Computed values

r2SCAN predicts that V(Hf)⁰ (site 2 of 3) in NbHf3CN2 (space group No. 44) (35-atom cell) has a density of electronic states g(E) within roughly 0.4 eV on either side of the Fermi level of 0.411 states/eV per atom.